Calculated properties

cubic Cs$_2$SnBr$_6$ / r2SCAN+rVV10 / ρ$_{calc}$: 4.58 g/cm3 / decomposition energy (negative if stable): -88 meV atom⁻¹ / energy of cohesion: 3.01 eV/atom
Fe$_4$Ir$_3$Ga [P$\bar{6}$m2, hexagonal] / r²SCAN / stabilisation energy of spiral magnetic order with respect to the lowest-energy collinear order: 0.0 meV per magnetic atom / spin rotation per unit length along the spiral propagation direction: 0 ° per nm / angle away from parallel or antiparallel alignment for the spiral's nearest rotating spins: 0.00 ° / fraction of the spin-twist energy cost canceled by competing exchange interactions: 25 %
ordered ZrSb$_{0.5}$P$_{0.5}$ [P6$_3$/mmc, hexagonal] / r²SCAN / rigidity modulus: 73 GPa / elastic modulus (E): 182 GPa
ordered FeGa$_{0.5}$Al$_{2.5}$ [Cmmm, orthorhombic], NM calculation / r²SCAN / volume per atom: 15.3 A^3/atom
Fe$_3$RhSi$_4$ [R3, rhombohedral], (01$\bar{1}$2) surface plane / r²SCAN / γ$_{surf}$: 1.85 J m⁻²
Cu$_2$NbO$_4$F [P2$_1$/c, monoclinic] / r²SCAN / largest atom-resolved magnetic moment: 0.62 Bohr magnetons / saturation magnetization: 0.00 T / energy advantage of parallel spin alignment over the best alternative arrangement: -27 meV per magnetic atom
CrRuTe$_3$ [Pmn2$_1$, orthorhombic] / r2SCAN+rVV10 / ρ$_{calc}$: 7.78 g/cm3 / decomposition energy (negative if stable): 58 meV atom⁻¹ / energy of cohesion: 3.95 eV/atom / DOS at E$_F$: 0.21 per eV per atom
fluorite-type SrF$_2$ / HSE06 / computed minimum vertical gap between the valence and conduction bands: 9.19 eV
Si$_3$As$_2$ [P6$_3$/mmc, hexagonal], start: HSE06 / derived from G0W0@HSE06 / one-shot GW bandgap correction ΔE$_g$ on top of HSE06: 0.48 eV
Ag$_3$GaI$_4$ [P1, triclinic] / r2SCAN+rVV10 / volume per atom: 32.3 A^3/atom
Co$_9$B [Cmcm, orthorhombic], (021) surface plane / r²SCAN / work function: 4.21 eV
Na$_3$BO$_3$ [P6$_3$/m, hexagonal] / r²SCAN / computed band gap E$_g$: 3.30 eV